| compound | space group | system | method | remark | surface energy [J/m2] |
|---|---|---|---|---|---|
| Hf4ZnInC2 | P-6m2 | (11-20) surface plane, 4.9 Å thick film | r2SCAN | - | 2.26 |
| Pd4CuSn | C2/m | (010) surface plane, 4.3 Å thick film | HSE06 | doubtful: it includes the strain energy of another functional's geometry | 1.39 |
| Cr4AuGaC2 | P-6m2 | (11-20) surface plane, 5.7 Å thick film | r2SCAN | doubtful | 1.60 |
| Ta2RuAl3 | P63/mmc | (10-10) surface plane, 13.3 Å thick film | PBEsol | - | 2.03 |
| Zr3Nb2N5 | C2/m | (100) surface plane, 13.8 Å thick film | HSE12 | doubtful: it includes the strain energy of another functional's geometry | 2.58 |
| Mo2As3 | P21/m | (100) surface plane, 12.0 Å thick film | r2SCAN | - | 0.93 |
| Mg2CdSe2Te | Cmc21 | (100) surface plane, 13.0 Å thick film | r2SCAN | - | 0.47 |
| Sc2GeTe | R3m | (11-20) surface plane, 5.9 Å thick film | PBEsol | - | 1.25 |
| NbW2Mo8 | C2/m | (110) surface plane, 8.3 Å thick film | HSE06 | doubtful: it includes the strain energy of another functional's geometry | 3.61 |
| Ce2Ni2Sn | Immm | (001) surface plane, 7.7 Å thick film | PET-OMat-S (machine-learned potential) | - | 0.88 |
| Rh2Pt3 | I4/mmm | (110) surface plane, 5.8 Å thick film | PET-MAD-S 1.6 (machine-learned potential) | - | 2.25 |
| HfTiMoCu | P4mm | (110) surface plane, 9.1 Å thick film | LDA | doubtful: it includes the strain energy of another functional's geometry | 2.24 |